Calculations on Co3InC (space group Pm-3m) with PBEsol+DMFT yield a largest persistent d-electron local moment in the paramagnet of 0.318 μ_B, a largest instantaneous d-shell moment m_inst of 1.447 μ_B and a quasiparticle mass enhancement of 1.782.
With PBEsol+DMFT, we obtain for L12 CrPd3 (remark: not the ground state) a largest persistent d-electron local moment in the paramagnet of 4.282 μ_B and a largest instantaneous d-shell moment m_inst of 4.379 μ_B.
Calculations on Ru (space group R-3m) with PBEsol+DMFT yield a largest persistent d-electron local moment in the paramagnet of 0.072 μ_B, a largest instantaneous d-shell moment m_inst of 1.593 μ_B and a quasiparticle mass enhancement of 1.190.
With PBEsol+DMFT, we obtain for MoTi2Al (space group Fm-3m) (with the lattice vectors of MoMn2Al) a largest persistent d-electron local moment in the paramagnet of 0.093 μ_B, a largest instantaneous d-shell moment m_inst of 1.655 μ_B and a quasiparticle mass enhancement of 1.133.
With PBEsol+DMFT, we obtain for MnRu2Sb (space group R-3m) a largest persistent d-electron local moment in the paramagnet of 3.670 μ_B and a largest instantaneous d-shell moment m_inst of 3.809 μ_B.
With PBEsol+DMFT, we obtain for RhClBr2 (space group C2/m) a largest persistent d-electron local moment in the paramagnet of 0.038 μ_B and a largest instantaneous d-shell moment m_inst of 1.124 μ_B.
Calculations on B19 VPt (space group Pmma) with PBEsol+DMFT yield a largest persistent d-electron local moment in the paramagnet of 0.494 μ_B, a largest instantaneous d-shell moment m_inst of 1.973 μ_B and a quasiparticle mass enhancement of 1.500.
With PBEsol+DMFT, we obtain for MnCr2S4 (space group P-1) a largest persistent d-electron local moment in the paramagnet of 4.474 μ_B and a largest instantaneous d-shell moment m_inst of 4.538 μ_B.